- Cu$_{2}$HgSiS$_{4}$ (#31), Nb on the Si site (Nb$_{\mathrm{Si}}$), 1 in 4: MACE-MPA-0 (machine-learned potential) energy of substitution -0.37 eV
- rhombohedral graphite (carbon), substitutional Li dopant (Li$_{\mathrm{C}}$), 1 in 64: DFT-LDA (remark: doubtful: it includes the strain energy of another functional's geometry) energy of substitution 6.99 eV
- wurtzite magnesium telluride, Fe on the Mg site (Fe$_{\mathrm{Mg}}$), 1 in 24: WC (remark: doubtful: it includes the strain energy of another functional's geometry) energy of substitution 2.91 eV
- Mg$_{4}$STe$_{3}$ (#25), P on the S site (P$_{\mathrm{S}}$), 1 in 4: r2SCAN+D3(BJ)-ATM (remark: doubtful: it includes the strain energy of another functional's geometry) energy of substitution 3.22 eV
- Hf$_{3}$NiSi$_{3}$ (#12), Fe on the Ni site (Fe$_{\mathrm{Ni}}$), 1 in 6: SevenNet-l3i5 (machine-learned potential) energy of substitution 0.24 eV
- Ir3Ni (P4/mmm), Pt substituting for Ni, 1 in 8: PET-OMat-S (machine-learned potential) energy of substitution 0.19 eV
- Ga2AlPSb2 (Cm), Te substituting for Sb, 1 in 10: WC (remark: doubtful: it includes the strain energy of another functional's geometry) energy of substitution 0.23 eV
- Sc$_{3}$In$_{7}$ (#2), Hf on the Sc site (Hf$_{\mathrm{Sc}}$) (next to 10 In and 2 Sc), 1 in 9: TM (remark: doubtful: it includes the strain energy of another functional's geometry) energy of substitution 0.62 eV
- LaAu$_{6}$Si$_{2}$ (#123), Ge on the Si site (Ge$_{\mathrm{Si}}$), 1 in 8: GGA-PBEsol energy of substitution 0.31 eV
- ZrS3 (P21/m), Ni substituting for Zr, 1 in 8: optPBE-vdW energy of substitution 5.66 eV
- SmPdP (#194), Co on the Pd site (Co$_{\mathrm{Pd}}$), 1 in 8: MACE-MPA-0 (machine-learned potential) energy of substitution 0.69 eV
- MgZr$_{9}$In$_{2}$ (#123), Al on the Mg site (Al$_{\mathrm{Mg}}$), 1 in 4: PET-OMat-S (machine-learned potential) energy of substitution -1.33 eV
- In$_{7}$NP$_{3}$As$_{3}$ (#44), Ga on the In site (Ga$_{\mathrm{In}}$) (site 7 of 7), 1 in 14: GGA-PBEsol energy of substitution -0.30 eV
- zinc-blende indium mononitride, F on the N site (F$_{\mathrm{N}}$), 1 in 16: HSE (remark: doubtful: it includes the strain energy of another functional's geometry) energy of substitution -1.67 eV
- SrCrNiP2 (I-4m2), Co substituting for Cr, 1 in 5: DFT-LDA (remark: doubtful: it includes the strain energy of another functional's geometry) energy of substitution -0.52 eV
- wolframite-type indium orthotantalate, Ca on the In site (Ca$_{\mathrm{In}}$), 1 in 4: PET-OMat-S (machine-learned potential) energy of substitution -1.74 eV
- ScIn$_{7}$N$_{8}$ (#12), O on the N site (O$_{\mathrm{N}}$) (site 1 of 4), 1 in 16: MACE-MPA-0 (machine-learned potential) energy of substitution -3.14 eV
- CuInSiTe$_{4}$ (#82), Se on the Te site (Se$_{\mathrm{Te}}$), 1 in 20: r²SCAN energy of substitution -0.42 eV
- Ti$_{6}$RhCu (#69), Ag on the Cu site (Ag$_{\mathrm{Cu}}$), 1 in 4: MACE-MPA-0 (machine-learned potential) energy of substitution 0.49 eV
- A15 Cr$_{3}$Ge, Ga on the Ge site (Ga$_{\mathrm{Ge}}$), 1 in 8: HSE (remark: doubtful: it includes the strain energy of another functional's geometry) energy of substitution 0.40 eV
- D03 Fe$_{3}$Ge, Sb on the Fe site (Sb$_{\mathrm{Fe}}$) (next to 8 Fe), 1 in 24: GGA-PBEsol energy of substitution 1.99 eV
- Hf2TiGa2 (P4/mbm), Li substituting for Ga, 1 in 12: r²SCAN energy of substitution 2.60 eV
- stannite Cu2HgSnTe4, iodine substituting for tellurium, 1 in 16: GGA-PBEsol energy of substitution 0.06 eV
- CrPd2Au (P4/mmm), Ni substituting for Cr, 1 in 8: GGA-PBEsol (remark: doubtful) energy of substitution 0.37 eV
- MoMnGaC (#186), B on the C site (B$_{\mathrm{C}}$), 1 in 8: MACE-MPA-0 (machine-learned potential) energy of substitution -0.24 eV
- CsAuZnTe$_{2}$ (#12), Hg on the Zn site (Hg$_{\mathrm{Zn}}$), 1 in 6: HSE (remark: doubtful: it includes the strain energy of another functional's geometry) energy of substitution 0.70 eV
- Hf$_{3}$Pd$_{3}$Zn$_{2}$ (#193), Ni on the Zn site (Ni$_{\mathrm{Zn}}$), 1 in 8: PET-OMat-S (machine-learned potential) energy of substitution 0.42 eV
- UIrSi3 (I4mm), Pd substituting for Ir, 1 in 5: HSE (remark: doubtful: it includes the strain energy of another functional's geometry) energy of substitution 1.06 eV
- BaNb7O9 (P4/mmm), C substituting for O (site 1 of 4), 1 in 18: r²SCAN energy of substitution 5.87 eV
- IrRh4 (R-3m), Ag substituting for Rh (next to 3 Ir and 9 Rh), 1 in 28: PET-OMat-S (machine-learned potential) energy of substitution 1.19 eV
- Ba$_{4}$Ge$_{2}$O (#11), Pb on the Ge site (Pb$_{\mathrm{Ge}}$) (site 1 of 2), 1 in 8: GGA-PBEsol energy of substitution 0.01 eV
- alpha-strontium disilicide, Ge on the Si site (Ge$_{\mathrm{Si}}$), 1 in 16: DFT-LDA (remark: doubtful: it includes the strain energy of another functional's geometry) energy of substitution -0.08 eV